First-principles data

MACE-MPA-0 (machine-learned potential) gives a rhombohedral Al<sub>2</sub>AsSb(11-20) slab (space group R3m, rhombohedral) (12.7 Å film) a surface energy of 0.52 J/m2. In the lab, the (110) surface of InSb (F-43m) shows an ionisation energy of 4.77 eV (single crystal, (110) face, photoelectric threshold). HSE06 predicts that an InSb-I(110) slab (6.9 Å film) has an ionization energy of 4.94 eV. vdW-DF-C09 predicts that Si5C3 (space group Cm) (remark: doubtful: it includes the strain energy of another functional's geometry) has a formation energy of 0.33 eV/atom. HSE06@PBE predicts that a 2D form of rhombohedral SSeSnZn (space group R3m, rhombohedral) (1 layer) has a computed band gap of 2.44 eV.